Formula, Space group, System, Functional, Remark, Result
"a-Si2N2O terminated by NH2 (1.7 nm⁻²), OH (3.4 nm⁻²) and NH (3.4 nm⁻²)", -, "B atom (bonded to 3 Cl, and to O of the surface) of intact adsorbed BCl3, coverage 0.85 per nm²", r2SCAN ΔSCF on r2SCAN+rVV10 geometries, "not checked against measurements; one small patch, and a learned potential made the glass; the surface is metastable, as it has a lower form; a bond of the surface opens", "XPS chemical shift of B 1s vs. B bonded to 3 Cl in BCl3(g) -2.81 eV; B 1s CLS in the initial-state approximation, relative to B bonded to 3 Cl in an isolated BCl3 molecule -1.70 eV; B 1s core-level shift minus its initial-state part, relative to B bonded to 3 Cl in gas-phase BCl3 -1.11 eV"
wurtzite GaN, P63mc, "B on Ga's site next to interstitial Li, charge +1, atom: B with 4 N at 1.58 to 1.78 Å and 1 Li at 2.11 Å, part of the defect", HSE06 ΔSCF on r2SCAN geometries, "such values missed their lab check, which had only other elements", B 1s core-level shift with respect to B_Ga in the 0 charge state 0.61 eV
wurtzite aluminum nitride, "P63mc, #186", "sulfur-boron pair (SN–BAl), charge +1, atom: B with 3 N at 1.60 Å and 1 S at 2.06 Å, part of the defect", HSE06 ΔSCF on r2SCAN geometries, "such values missed their lab check, which had only other elements", B 1s core-level shift with respect to B_Al in the 0 charge state 0.53 eV
GaAs(110) (clean surface), -, "B atom (bonded to 3 Cl, and to As of the surface) of intact adsorbed BCl3, coverage 0.74 per nm²", HSE06 ΔSCF on r2SCAN+rVV10 geometries, not checked against measurements, XPS chemical shift of B 1s vs. B bonded to 3 Cl in BCl3(g) -3.05 eV
4H-silicon carbide, -, "magnesium-boron pair (MgSi–BC), 4H polytype, charge -1, on the C site with 4 Si at 1.89 Å and the Si site with 4 C at 1.89 to 1.90 Å, atom: B with 3 Si at 1.91 to 1.92 Å and 1 Mg at 2.31 Å, part of the defect", r2SCAN ΔSCF, "such values missed their lab check, which had only other elements; less sure, as charge may have moved towards the hole", B 1s core-level shift with respect to B_Si in the -1 charge state -2.22 eV; final-state contribution to the B 1s core-level shift relative to B on the Si site in charge state -1 -0.80 eV
"Si(100)-(2×1), with one OH and one H on each dimer, and every OH on the same side of the row", -, "B atom (bonded to 3 C, and to O of the surface) of intact adsorbed BMe3, coverage 0.85 per nm²", r2SCAN ΔSCF on r2SCAN+rVV10 geometries, "not checked against measurements; the surface is metastable, as it has a lower form", core-level B 1s binding-energy shift (relative to B bonded to 3 C in gaseous BMe3) -2.42 eV; initial-state part of the B 1s shift (relative to B bonded to 3 C in gaseous BMe3) -0.54 eV; final-state (screening) part of the B 1s shift (relative to B bonded to 3 C in gaseous BMe3) -1.88 eV
zinc-blende boron nitride, -, "hydrogen-vacancy pair (H(i)–V(N)), charge +2, atom: B with 3 N at 1.48 Å, 1.8 Å from the defect", PBEsol ΔSCF on r2SCAN geometries, "such values missed their lab check, which had only other elements; the H fills the vacancy", change in boron 1s binding energy from its perfect-crystal value 1.75 eV
cubic boron arsenide, -, "bismuth substituting for boron (BiB), charge +2, atom: B with 4 As at 2.05 to 2.08 Å, 3.5 Å from the defect", PBEsol ΔSCF on r2SCAN geometries, "such values missed their lab check, which had only other elements; one k-point can split like atoms by about 0.3 eV", change in boron 1s binding energy from its perfect-crystal value 0.84 eV
bare Mo(110), -, "B atom (bonded to 3 H, and to 3 Mo of the surface) of intact adsorbed BH3, coverage 0.89 per nm²", r2SCAN ΔSCF on r2SCAN+rVV10 geometries, not checked against measurements, "E_B(B 1s) + Φ(adsorbate-free surface) − E_B(B 1s of B bonded to 3 H in gas-phase BH3) -4.87 eV; boron 1s chemical shift (initial-state part, relative to boron bonded to 3 H in BH3 vapour, after adding the work function of the surface without adsorbates) 0.25 eV; final-state (FS) term of the B 1s CLS (ref. B bound to 3 H in BH3 gas, adsorbate-free surface WF added) -5.12 eV"